{"formula": "amorphous In-Ga-Zn oxide (In:Ga:Zn = 2:3:1)", "case": "Ga atom (with a share of the trapped electrons; neighbours O at 1.85, 1.91 and 1.95 Å; nearest metal In at 2.75 Å; 1.55 Å from the defect) at an O vacancy (charge 0; the missing O was bonded to 2 In, 1 Ga and 1 Zn; nearest metals Ga at 1.6 Å, In at 1.7 Å, Zn at 2.1 Å, In at 2.5 Å and In at 3.5 Å)", "xc": "r²SCAN", "remark": "such values missed their lab check; a learned potential made the glass", "quadrupole coupling C_Q of ⁷¹Ga [MHz]": -14.1, "field-gradient asymmetry η": 0.29}
{"formula": "the gas-phase ion-pair formation e⁻ + Ru(EtCp)Et(CO)2 → RuEt(CO)2⁺ + EtCp⁻ + e⁻", "xc": "B2GP-PLYP-D3(BJ)//ωB97X-D3(BJ)", "remark": "not checked against measurements", "thermochemical threshold energy at 0 K [eV]": 9.45}